Calculated properties

- TiRhGe [P-62m, #189]: DFT-HSE06 density of electronic states g(E) within roughly 0.2 eV on either side of the Fermi level 0.531 states/eV per atom
- GeNb3C3Sn [Pmm2, #25]: SCAN density of electronic states g(E) within roughly 0.2 eV on either side of the Fermi level 0.463 states/eV per atom
- Hf3TiAl2C2 [P3m1, #156]: DFT-PBEsol density of electronic states g(E) within roughly 0.2 eV on either side of the Fermi level 0.305 states/eV per atom, Voigt–Reuss–Hill shear modulus 112.1 GPa, Hill-averaged Young's modulus 266.5 GPa, C11 305.0 GPa, C12 65.81 GPa, C13 68.81 GPa
- TaNi6Tl [P4/mmm, #123]: DFT-HSE06 density of electronic states g(E) within roughly 0.2 eV on either side of the Fermi level 0.117 states/eV per atom
- Y2Pt2Ni [Immm, #71]: r²SCAN+rVV10 (remark: doubtful: the average over energy may be far from the value at the Fermi level itself, and can even change the other way) density of electronic states g(E) within roughly 0.2 eV on either side of the Fermi level 0.871 states/eV per atom
- TaMoAs2 [Imm2, #44]: DFT (LDA) density of electronic states g(E) within roughly 0.2 eV on either side of the Fermi level 0.356 states/eV per atom, average band velocity magnitude at E_F 4.756 10⁵ m/s, Voigt–Reuss–Hill shear modulus 107.8 GPa, Hill-averaged Young's modulus 275.3 GPa, VRH Poisson's ratio 0.277, longitudinal wave speed c_L in a polycrystal 5.641 km/s
- RuZn6 [Fm-3m]: DFT-PBEsol density of electronic states g(E) within roughly 0.2 eV on either side of the Fermi level 0.409 states/eV per atom, Voigt–Reuss–Hill shear modulus 56.42 GPa, Hill-averaged Young's modulus 146.8 GPa, C11 165.4 GPa, C12 101.5 GPa, C44 82.50 GPa
- Mg2HfRh4In [P4/mmm, #123]: DFT-PBEsol (remark: doubtful: the average over energy may be far from the value at the Fermi level itself, and can even change the other way) density of electronic states g(E) within roughly 0.2 eV on either side of the Fermi level 0.214 states/eV per atom
- TiRhAl5 [P4/mmm, #123]: DFT (LDA) density of electronic states g(E) within roughly 0.2 eV on either side of the Fermi level 0.388 states/eV per atom
- WTiSi2 [P4mm, #99]: DFT-HSE06 density of electronic states g(E) within roughly 0.2 eV on either side of the Fermi level 0.342 states/eV per atom, average band velocity magnitude at E_F 7.020 10⁵ m/s
- VCu [Cmmm, #65], on the lattice of VIr: DFT-PBEsol density of electronic states g(E) within roughly 0.2 eV on either side of the Fermi level 1.362 states/eV per atom, average band velocity magnitude at E_F 1.836 10⁵ m/s
- LaMg6In2 [P4/mmm, #123]: DFT-r2SCAN density of electronic states g(E) within roughly 0.2 eV on either side of the Fermi level 0.360 states/eV per atom
- Cu5AuIn2 [I4/mmm, #139], on the lattice of Pd5AuIn2: DFT-r2SCAN density of electronic states g(E) within roughly 0.2 eV on either side of the Fermi level 0.306 states/eV per atom
- Ti2IrB2 [P4/mbm, #127]: DFT-r2SCAN density of electronic states g(E) within roughly 0.2 eV on either side of the Fermi level 0.421 states/eV per atom
- Hf2AlC MAX phase [P63/mmc]: DFT-r2SCAN density of electronic states g(E) within roughly 0.2 eV on either side of the Fermi level 0.271 states/eV per atom
- LaAu2ZnSi2 [P-3m1, #164]: DFT-HSE06 density of electronic states g(E) within roughly 0.2 eV on either side of the Fermi level 0.361 states/eV per atom
- CaPtP [P63/mmc, #194]: DFT-PBEsol density of electronic states g(E) within roughly 0.2 eV on either side of the Fermi level 0.490 states/eV per atom, Voigt–Reuss–Hill shear modulus 39.14 GPa, Hill-averaged Young's modulus 104.0 GPa, C11 212.9 GPa, C12 140.9 GPa, C13 49.22 GPa
- D022 niobium trialuminide: MS-B86bl density of electronic states g(E) within roughly 0.2 eV on either side of the Fermi level 0.156 states/eV per atom, average band velocity magnitude at E_F 2.857 10⁵ m/s
- ScTa2Ru3 [P4/mmm, #123]: HISS density of electronic states g(E) within roughly 0.2 eV on either side of the Fermi level 0.292 states/eV per atom
- SnSTe [P3m1, #156]: rVV10+SOC density of electronic states g(E) within roughly 0.2 eV on either side of the Fermi level 0.428 states/eV per atom
- TaAu5 [C2/m, #12]: DFT-r2SCAN density of electronic states g(E) within roughly 0.2 eV on either side of the Fermi level 0.416 states/eV per atom
- HfZrSi [P63/mmc, #194]: DFT-PBEsol density of electronic states g(E) within roughly 0.2 eV on either side of the Fermi level 0.385 states/eV per atom, Voigt–Reuss–Hill shear modulus 73.29 GPa, Hill-averaged Young's modulus 186.9 GPa, C11 240.8 GPa, C12 112.2 GPa, C13 70.36 GPa
- LaNiSn2Ge [I4mm, #107]: WC density of electronic states g(E) within roughly 0.2 eV on either side of the Fermi level 0.319 states/eV per atom
- TiRuNi2 [P4/mmm, #123]: DFT-PBEsol density of electronic states g(E) within roughly 0.2 eV on either side of the Fermi level 1.161 states/eV per atom, average band velocity magnitude at E_F 2.427 10⁵ m/s, Voigt–Reuss–Hill shear modulus 105.2 GPa, Hill-averaged Young's modulus 274.4 GPa, C11 312.7 GPa, C12 206.4 GPa
- Cu3Zn2Al [Cmmm, #65], on the lattice of Au3Zn2Al: HSE03 density of electronic states g(E) within roughly 0.2 eV on either side of the Fermi level 0.189 states/eV per atom
- TaNbP2 [Pmm2, #25], +1.5% biaxial strain in the (010) plane, other dimensions held: DFT-HSE06 density of electronic states g(E) within roughly 0.2 eV on either side of the Fermi level 0.078 states/eV per atom, strain energy 10.12 meV per atom, average of the two in-plane principal stresses (tension taken as positive) 6.690 GPa
- CoNi3In4 [Im-3m, #229]: DFT (LDA) density of electronic states g(E) within roughly 0.2 eV on either side of the Fermi level 0.717 states/eV per atom, spin polarization near E_F -13.96 %, maximum site-projected spin moment 0.244 μB
- LaPtNAs [P4/nmm]: DFT-r2SCAN density of electronic states g(E) within roughly 0.2 eV on either side of the Fermi level 0.381 states/eV per atom
- HfAuCu4 [F-43m, #216], at 4 GPa: DFT-HSE06 density of electronic states g(E) within roughly 0.2 eV on either side of the Fermi level 0.386 states/eV per atom
- Mg3CuAg2 [P4/mmm, #123]: r²SCAN+SOC density of electronic states g(E) within roughly 0.2 eV on either side of the Fermi level 0.300 states/eV per atom
- Zr3InB [Pm-3m, #221]: optB88-vdW density of electronic states g(E) within roughly 0.2 eV on either side of the Fermi level 0.627 states/eV per atom
- ZrHgTe2 [R-3m, #166], on the lattice of ZrHgSe2: DFT (LDA) density of electronic states g(E) within roughly 0.2 eV on either side of the Fermi level 0.285 states/eV per atom, average band velocity magnitude at E_F 5.801 10⁵ m/s